Q: What does DFT (PBEsol) give for trigonal ordered Sn1.5Ge0.5C (P3m1) (-3.6% (0001) biaxial strain) (remark: doubtful)?
A: The total energy per atom referenced to zero strain is 15.41 meV per atom.